Calculated properties

orthorhombic RuIrO4 (Cmmm), (100) in-plane biaxial strain of -2.25% / LAK / near-Fermi-level density of states (DOS, window half-width ≈ 0.2 eV): 0.421 states/eV per atom
trigonal PbMgSeTe (P3m1), at 3 GPa / WC / volume per atom: 31.4 Å^3/atom
3R-tungsten disulphide, +1.6% [11-20] uniaxial strain, lateral dimensions fixed / MACE-MPA-0+D3(BJ) (machine-learned potential) / ΔE vs. the undeformed cell: 3.653 meV per atom / σ_uniaxial (tensile > 0): 4.021 GPa
monoclinic HgZnS2 (Cm) / SCAN / calculated bandgap: 0.76 eV